| Formula | Space group | Theory | Formation enthalpy [eV per atom] |
|---|---|---|---|
| GeP2 | No. 205 | DFT (r2SCAN) | 0.08 |